According to RPBE + Boltzmann transport with electron-phonon scattering, CsCl-type LaAg in Pm-3m (remark: the same calculation in r2SCAN missed its lab check on Hall coefficients for a constant mean free path; the lattice has imaginary phonons at 295 K in one or more functionals; the phonons aren't converged) has an ordinary Hall coefficient R0 in the weak-field limit at 295 K (negative for electron-like carriers) of 2.00 ×10⁻¹⁰ m³/C and a lattice-scattering-limited Hall mobility at 295 K of 6.5 cm² V⁻¹ s⁻¹.
According to r2SCAN + Boltzmann transport with a constant relaxation time, Au2Nb in P6/mmm (r²SCAN geometry) (remark: this method missed its lab check on Hall coefficients for a constant mean free path; the lattice has imaginary phonons at 295 K in one or more functionals; a component's sign depends on the scattering that is assumed; so anisotropic that a polycrystal's value can lie far from the mean) has a weak-field ordinary Hall coefficient at 295 K with the magnetic field along the a axis of 0.564 ×10⁻¹⁰ m³/C, a low-field ordinary Hall coefficient RH at 295 K for B ∥ c of 18.1 ×10⁻¹⁰ m³/C and an ordinary Hall effect (OHE) coefficient averaged over orientations at 295 K (weak field, negative for electrons) of 6.41 ×10⁻¹⁰ m³/C.
According to LAK + Boltzmann transport with a constant relaxation time, GeOsTi in Ima2 (crystal structure from r2SCAN, cell edges c, a, b in order of increasing length) (remark: the same calculation in r2SCAN missed its lab check on Hall coefficients for a constant mean free path; the mean Hall coefficient's sign depends on the scattering that is assumed; so anisotropic that a polycrystal's value can lie far from the mean) has a weak-field ordinary Hall coefficient at 295 K with the magnetic field along the a axis of -10.4 ×10⁻¹⁰ m³/C, an ordinary low-field Hall coefficient RH for B ∥ b at 295 K (negative for electrons) of 5.53 ×10⁻¹⁰ m³/C, a low-field ordinary Hall coefficient RH at 295 K for B ∥ c of -0.769 ×10⁻¹⁰ m³/C and an ordinary Hall effect (OHE) coefficient averaged over orientations at 295 K (weak field, negative for electrons) of -1.87 ×10⁻¹⁰ m³/C.
At the HSE06 + Boltzmann transport with a constant mean free path level, Al13Ba7 in P-3m1 (r²SCAN geometry) (remark: the same calculation in r2SCAN missed its lab check; a component's sign depends on the scattering that is assumed; so anisotropic that a polycrystal's value can lie far from the mean) shows a weak-field ordinary Hall coefficient at 295 K with the magnetic field along the a axis of 6.64 ×10⁻¹⁰ m³/C, a low-field ordinary Hall coefficient RH at 295 K for B ∥ c of 2.49 ×10⁻¹⁰ m³/C and an ordinary Hall effect (OHE) coefficient averaged over orientations at 295 K (weak field, negative for electrons) of 5.25 ×10⁻¹⁰ m³/C.
According to PBEsol + Boltzmann transport with electron-phonon scattering, CoPtO2 in R-3m (remark: the same calculation in r2SCAN missed its lab check on Hall coefficients for a constant mean free path; so anisotropic that a polycrystal's value can lie far from the mean; numerically unsure, as it hardly conducts in one direction; may not be converged; the functionals disagree on the Hall coefficient's sign) has a weak-field ordinary Hall coefficient at 295 K with the magnetic field along the a axis of 15.3 ×10⁻¹⁰ m³/C, a low-field ordinary Hall coefficient RH at 295 K for B ∥ c of -1.25 ×10⁻¹⁰ m³/C and an ordinary Hall effect (OHE) coefficient averaged over orientations at 295 K (weak field, negative for electrons) of 9.79 ×10⁻¹⁰ m³/C.
At the LAK + Boltzmann transport with a constant mean free path level, Rb2SbBr6 (rubidium hexabromoantimonate(IV)) in Fm-3m (r²SCAN geometry) (remark: the same calculation in r2SCAN missed its lab check; without dispersion, so weakly bound layers or chains may lie too far apart) shows an ordinary Hall coefficient R0 in the weak-field limit at 295 K (negative for electron-like carriers) of -6.06 ×10⁻¹⁰ m³/C.
At the PBEsol + Boltzmann transport with a constant relaxation time level, Ru (ruthenium metal) (r²SCAN geometry) (remark: the same calculation in r2SCAN missed its lab check on Hall coefficients for a constant mean free path) shows a weak-field ordinary Hall coefficient at 295 K with the magnetic field along the a axis of 0.936 ×10⁻¹⁰ m³/C, a low-field ordinary Hall coefficient RH at 295 K for B ∥ c of 0.808 ×10⁻¹⁰ m³/C and an ordinary Hall effect (OHE) coefficient averaged over orientations at 295 K (weak field, negative for electrons) of 0.894 ×10⁻¹⁰ m³/C.
According to LAK + Boltzmann transport with a constant mean free path, Ga2PdY in Cmcm (structure optimized with r2SCAN, axes chosen so that b > c > a) (remark: the same calculation in r2SCAN missed its lab check) has a weak-field ordinary Hall coefficient at 295 K with the magnetic field along the a axis of 3.18 ×10⁻¹⁰ m³/C, an ordinary low-field Hall coefficient RH for B ∥ b at 295 K (negative for electrons) of 5.60 ×10⁻¹⁰ m³/C, a low-field ordinary Hall coefficient RH at 295 K for B ∥ c of 3.57 ×10⁻¹⁰ m³/C and an ordinary Hall effect (OHE) coefficient averaged over orientations at 295 K (weak field, negative for electrons) of 4.12 ×10⁻¹⁰ m³/C.